First-principles data

monoclinic HfO2 (P21/c), interstitial Au, net spin 1 μB at charge +2 and 0 μB at charge +1 by DD-r2SCAN (remark: one charge is never the lowest (negative U); the host also self-traps holes; such values missed their lab check) => Eem for hole capture at q = +1 (vertical, if radiative) 0.74 eV, vertical optical ionization energy, hole to the valence band, initial charge state +2 4.37 eV
4H-carborundum (P63mc), interstitial Ag atom, net spin 1 μB at charge 0 and 0 μB at charge -1, in a metastable form at charge -1 by HSE06 hybrid DFT (remark: one charge is never the lowest (negative U); such energies were too low in their lab check) => vertical emission energy for radiative capture of an electron by the defect in charge state 0 0.13 eV, vertical absorption energy for exciting an electron from the defect at charge -1 to the conduction band 1.05 eV, Eem for hole capture at q = -1 (vertical, if radiative) 2.09 eV, vertical optical ionization energy, hole to the valence band, initial charge state 0 3.01 eV
beta-Si3N4 (P63/m), interstitial H next to interstitial O, net spin 1 μB at charge 0 and 0 μB at charge -1, in a metastable form at charge 0 by HISS (remark: one charge is never the lowest (negative U); such values missed their lab check) => vertical emission energy for radiative capture of an electron by the defect in charge state 0 3.55 eV, vertical absorption energy for exciting an electron from the defect at charge -1 to the conduction band 6.57 eV, Eem for hole capture at q = -1 (vertical, if radiative) 0.06 eV, vertical optical ionization energy, hole to the valence band, initial charge state 0 3.07 eV
wurtzite gallium(III) nitride, complex formed by Sn replacing Ga and a Ga-site vacancy, net spin 2 μB at charge 0 and 1 μB at charge -1 by HISS (remark: such values missed their lab check) => vertical emission energy for radiative capture of an electron by the defect in charge state 0 1.34 eV, vertical absorption energy for exciting an electron from the defect at charge -1 to the conduction band 2.79 eV, Eem for hole capture at q = -1 (vertical, if radiative) 1.27 eV, vertical optical ionization energy, hole to the valence band, initial charge state 0 2.72 eV